DFT results

With r2SCAN+rVV10 shifted to the HSE06 gap, we obtain for CeUH2Br4 (P-6m2) an ordinary refractive index at 589 nm of 2.09 and an index of refraction along c at a wavelength of 589 nm of 1.98.